{"formula": "zinc-blende ZnS", "sg": "F-43m", "case": "vacancy of Zn next to interstitial H, charge -1, C3v symmetry", "xc": "RPBE at r²SCAN's lattice", "H–S bond length at the defect (64-site supercell, single k-point) [Å]": 1.367}